First-principles data

PBEsol ΔSCF on HSE06 geometries predicts that an O atom (bonded to 2 Si at 1.60 to 1.61 Å with an angle of 146°; 3.8 Å from the defect's centre; 5.6 Å into the amorphous SiO2 from the interface) at interstitial H (charge -1; 4.3 Å into the amorphous SiO2 from the interface) in a stack of SiO2 on Si0.75Ge0.25(001) strained to Si (remark: atoms' shifts narrowly missed their lab check; one small model of the interface; the alloy is an ordered stand-in) has an oxygen 1s binding energy minus its average over the interior of the amorphous SiO2 lacking the defect of -0.48 eV, an O 1s core-level shift in the initial-state approximation, relative to the average for atoms inside the amorphous SiO2 in the absence of the defect of -0.56 eV and a screening contribution to the O 1s binding-energy shift with respect to the average inside the a-SiO2 without the defect of 0.08 eV.
ωB97M-V//r2SCAN+rVV10 gives the reaction HfBr3* + F* + HBr(g) → HfBr4* + HF(g) at a top Hf atom (originally bonded to 6 F) on (100)-oriented HfF4 surface (periodic surface cell, 1.52 nm² in area) (remark: not checked against measurements; a state may be metastable) a ΔE of ligand uptake of 1.18 eV.
LAK on r2SCAN geometries predicts that an O atom (bonded to 2 In and 1 Zn; 3.05 Å from the defect) at interstitial H (charge +1; as a hydroxyl; nearest metals Zn at 2.3 Å, Zn at 2.4 Å, In at 2.6 Å, Zn at 2.7 Å and Ga at 2.9 Å) in a-InGaZnO4 at a low density of 4.75 g/cm³ (remark: such values missed their lab check; a learned potential made the glass) has a NQCC C_Q for ¹⁷O of 4.69 MHz.
rev-vdW-DF2 gives adsorbed C2H6 on Co/Si-terminated CoSi2(110) a largest C-H bond length inside the adsorbate of 1.12 Å and a carbon–carbon bond length in the adsorbate of 1.52 Å.
HSE06 ΔSCF on r2SCAN geometries gives an O atom (neighbours Zn at 1.86 Å (which has 3 O), In at 2.19 Å (5 O), In at 2.28 Å (5 O), In at 2.47 Å (6 O); 3.86 Å from the defect) at an O vacancy (charge 0; the missing O was bonded to 3 In and 1 Ga; nearest metals In at 1.5 Å, In at 1.9 Å, Ga at 2.4 Å, In at 2.8 Å and Zn at 3.2 Å) in a-In–Ga–Zn–O with cation ratio In:Ga:Zn = 2:1:1 (remark: not checked against measurements; a learned potential made the glass; includes a lasting rearrangement of the glass) an O 1s chemical shift in binding energy, referenced to the average of all O sites in the defect-free film of 0.31 eV.
rev-vdW-DF2 predicts that SiH3Cl adsorbed on Ni-terminated δ-Ni2Si(100) (axes b < a < c) (remark: this method missed its lab check) has an Ead (negative = bound) of -1.84 eV and a ΔEf (vs. SiH4(g), HCl(g), H2(g)) of -2.60 eV.
ωB97M-V//r2SCAN+rVV10 predicts that the reaction O-H* + SiH3Cl → O-SiH2Cl* + H2 on amorphous SiO2 with 4.1 OH per 100 Å² of surface (1.45 nm² of surface per supercell) (remark: r2SCAN+rVV10 missed its lab check on barriers; one patch of a glass that a learned potential made; the slab has a lower form) has a reaction barrier from the adsorbed state of 1.32 eV and an apparent barrier (transition state vs. separated reactants) of 0.73 eV.
scalar-relativistic CCSD(T) gives a free pair of neutral chlorine and cadmium atoms (lowest state found, referenced to the free atoms) (remark: not checked against measurements; the basis may hold a barely bound electron too tightly) an interaction potential at an internuclear distance of 0.45 Å of 2002.0 eV.
r2SCAN-D4//ωB97X-D3(BJ) predicts that gaseous Te(tBu)⁺ (triplet, cation of: (tert-butyl)tellurium) (remark: the singlet is spin-contaminated, so the true gap is probably about twice this) has an electronic energy of the singlet state with respect to the triplet state of 0.34 eV.
RPBE//r2SCAN+rVV10 predicts that the reaction Si2H5* + H* → SiH2* + SiH4(g) (elimination from an adsorbed fragment; the group's SiH3 leaves with the other site's H, and its Si atom bonds to that site) at two bonded surface atoms (Si-Si2H5 and Si-H) on otherwise saturated H/Si(110) surface (simulation box cross-sectional area: 1.25 nm2) (remark: not checked against measurements) has a ΔE_rxn (to separated products) of 1.27 eV, a reaction energy (to the adsorbed products, before desorption) of 1.34 eV and a desorption energy of the gaseous byproduct of -0.07 eV.
ωB97M-V//ωB97X-D3(BJ) predicts that the gas-phase dissociation TaF3(OH)⁺ → TaF2(OH)⁺ + F (remark: not checked against measurements) has a reaction energy for dissociation at 0 K of 6.24 eV.
PBEsol gives t-phase ZrO2 (P42/nmc) with 9.38% Be (cation-site basis) and 4.69% compensating O vacancies (O-site basis) (unstressed, disorder represented by a single Zr29Be3O61 quasirandom cell) (remark: not checked against measurements; the tetragonal cell is distorted, and is tetragonal only on average) an orientationally averaged ε∞ of 5.22.
HSE06 on r2SCAN geometries predicts that ZnO (P63mc) with Hf on 2.78% of the Zn sites (1.2×10²¹ cm⁻³) (periodic array of neutral dopants, at the undoped r2SCAN lattice, no spin-orbit coupling) (remark: this method missed its lab check) has an EF relative to the VB edge of 3.982 eV, a blue shift of the absorption edge of 1.692 eV, an electron effective mass from the plasma frequency of 0.520 m_e and a plasma energy Ep without background dielectric screening of 2.50 eV.
r2SCAN-D4//ωB97X-D3(BJ) gives gaseous FeCpCl⁺ (quartet, cation of: chloro(cyclopentadienyl)iron) (remark: a ground state's spin is unsure) a sextet–quartet electronic energy gap, E(sextet) − E(quartet) of 0.02 eV and an electronic energy of the doublet relative to the quartet of 0.21 eV.
DD-PBE0 on HSE06 geometries gives the vacancy–H complex (V(N)–H(i)) in β-silicon nitride (space group P6_3/m) (charge -3, spin 1/2, on the N site with 3 Si at a mean 1.74 Å, about Cs symmetry, nucleus: N with 3 Si at 1.71 to 1.83 Å, 3.63 Å from the atom with the most spin, mean of 2 alike) a ¹⁴N isotropic hyperfine coupling constant of 34.0 MHz, a dipolar hyperfine coupling T of ¹⁴N (A∥ = A_iso + 2T) of 1.32 MHz, an e²Qq/h (¹⁴N) of -2.29 MHz and a Voronoi spin population of the atom of 0.045 electrons.
r²SCAN predicts that Ni5Ga3Sn2 (space group Cmcm) (at the r2SCAN equilibrium geometry, lattice constants ordered a < c < b) has a ρ₀λ product along a (constant mean free path approximation) of 9.11 ×10⁻¹⁶ Ω m², a resistivity–mean free path product for transport along b, constant-λ approximation of 15.5 ×10⁻¹⁶ Ω m², a ρ₀λ product along c (constant mean free path approximation) of 18.6 ×10⁻¹⁶ Ω m² and a ρ×λ figure of merit (constant mean free path, from the isotropic average of the conductivity tensor) of 13.2 ×10⁻¹⁶ Ω m².
harmonic transition-state theory on optB88-vdW//rev-vdW-DF2 predicts that the surface reaction CH2CCH_ads → CH2C_ads + CH_ads at the Al/Rh-terminated (110) surface of RhAl (remark: the same calculation in rev-vdW-DF2 missed its lab check on barriers) has a log10 of the forward rate constant in s⁻¹ at 200 °C of -4.9, a log10 of the forward rate constant in s⁻¹ at 300 °C of -1.7, a log10 of the forward rate constant in s⁻¹ at 400 °C of 0.5 and a log10 kb (s⁻¹ per site, unit coverages) at 300 °C of 6.5.
r2SCAN+rVV10 predicts that Mo(110)-(2×1)-O (0.5 ML, threefold hollow sites) after adsorption of 10.7 Cl atoms/nm² (periodic surface cell, 1.12 nm² in area) (remark: a rebuilt layer, which a real surface needn't reach; from a provisional projection) has a mean ICOHP of the intact back bonds to Mo, O before the modification (lifted surface Mo bonded to 4 Cl of the added atoms) of -2.37 eV and a mean ICOHP of the intact back bonds to Mo, O after the modification (lifted surface Mo bonded to 4 Cl of the added atoms) of -1.97 eV.
HSE06 gives an O atom (bonded to 2 Si at 1.62 Å with an angle of 132°; 5.5 Å into the amorphous SiO2 from the interface) in a stack of N-incorporated SiO2 on 4H-SiC(11-20) (remark: one small model of the interface) a ground-state IAO charge of O of -0.92 e.
rev-vdW-DF2 predicts that the reaction Al(CH2CHCH2)(N(CH3)2)* → Al(N(CH3)2)* + CH2CHCH2* on Al/Co-terminated CoAl(110) (remark: this method missed its lab check) has a forward activation barrier from the adsorbed reactant of 0.21 eV.
RPBE//rev-vdW-DF2 gives SiCl3CH3(ads) → CH3(ads) + SiCl3(ads) on TaSi2(10-12) with Si termination (remark: the reactant is unbound in this method, so this means little) a forward activation barrier from the adsorbed reactant of 1.95 eV.
HSE06-D3(BJ)//r2SCAN+rVV10 gives the reaction MoCl5 → MoCl4* + Cl* on amorphous MoO3 with 4.1 OH per nm² (a model of molybdenum's native oxide) (1.46 nm² cell) (remark: r2SCAN+rVV10 missed its lab check on barriers; from a constrained structure, not a true saddle; one patch of a glass that a learned potential made) a reaction barrier from the adsorbed state of 0.52 eV and an apparent barrier (transition state vs. separated reactants) of -0.42 eV.
rev-vdW-DF2 gives the splitting of surface-bound CNH2 into surface-bound CNH and one hydrogen adatom on the silicon/titanium-terminated (131) face of C54 TiSi2 (a-axis shortest, c-axis longest) (remark: not checked against measurements) a reaction energy with each species adsorbed separately of 0.18 eV.
CCSD(T)//ωB97X-D3(BJ) predicts that gaseous CoOBr2 (name: dibromooxocobalt) (remark: not checked against measurements; a large triples correction) has a first adiabatic ionization energy (cation relaxes to a rearranged structure) of 9.81 eV.
PBEsol on r2SCAN geometries gives In_Ir at the ISF on the (111) plane in iridium (space group Fm-3m) (remark: not checked against measurements) a segregation energy at the site closest to the fault plane (negative = bound) of -0.295 eV.
r2SCAN + T-matrix and Boltzmann transport predicts that V_Ge in zinc blende GeSi (ordered approximant, net defect charge +2 e, 1×10²⁶ defects/m³, e-ph scattering omitted) (remark: this method missed its lab check on dopants that give free carriers; the real, disordered material conducts heat much less well; a lower structure may have been missed; this charge state may not be the stable one; rough, as an atom is too loosely held to be harmonic; sensitive to a small gap between the defect's levels) has a lattice thermal conductivity κL at room temperature for a boundary mean free path of 20 nm of 6.02 W m⁻¹ K⁻¹, a lattice thermal conductivity κL at room temperature for a boundary mean free path of 100 nm of 9.59 W m⁻¹ K⁻¹ and a lattice thermal conductivity κL at room temperature for a boundary mean free path of 1000 nm of 13.6 W m⁻¹ K⁻¹.
scalar-relativistic r2SCAN gives an isolated pair of neutral C and Ti atoms (lowest electronic state found, spin-unrestricted) a ⟨S**2⟩ at r = 0.1 Å of 2.00, a ⟨S**2⟩ at r = 0.125 Å of 1.00, a ⟨S**2⟩ at r = 0.15 Å of 1.00, a ⟨S**2⟩ at r = 0.2 Å of 1.00, a ⟨S**2⟩ at r = 0.25 Å of 1.00 and a ⟨S**2⟩ at r = 0.3 Å of 1.00.
CCSD(T)//ωB97X-D3(BJ) gives the gas-phase dissociative electron attachment e⁻ + GeMeI2 → GeMeI + I⁻ (remark: not checked against measurements) a 0 K thermochemical limit for the reaction of -1.54 eV.
HSE06 on r2SCAN geometries gives an O atom (bonded to 3 Ga and 1 Zn at 1.89 to 2.01 Å) in amorphous Ga-Zn-O with Ga:Zn = 1:1 (pristine, quenched model 2) (remark: such values missed their lab check; a learned potential made the glass) a NQCC C_Q for ¹⁷O of 2.83 MHz.
scalar-relativistic r2SCAN predicts that a free pair of neutral magnesium and nickel atoms (b = 0 trajectory on the lowest electronic state found, as a function of relative translational energy) (remark: not checked against measurements) has a turning-point distance for a collision energy of 1000 eV of 0.4342 Å and a turning-point distance for a collision energy of 3000 eV of 0.2874 Å.
optB88-vdW//rev-vdW-DF2 gives the surface reaction SiCl(CH3)2_ads → Si(CH3)2_ads + Cl_ads on single-crystal Co(0001) (remark: not checked against measurements) a reaction energy with each species adsorbed separately of -0.33 eV.
PBE0-D3(BJ)/SMD//B3LYP-D4 gives H3PO4-promoted Si–O hydrolysis in water of Si(CH3)3-OSiH3 (a cluster model of low-k organosilicate glass) (3 additional explicit water molecules, 1 M etchant, direct pathway without adduct formation) (remark: this method missed its lab check; the change with temperature is unreliable) a log10 of the Eyring rate constant per bond (s⁻¹) at 80 °C and 1 M etchant of -3.9 and a log10 of the Eyring rate constant per bond (s⁻¹) at 160 °C and 1 M etchant of -2.6.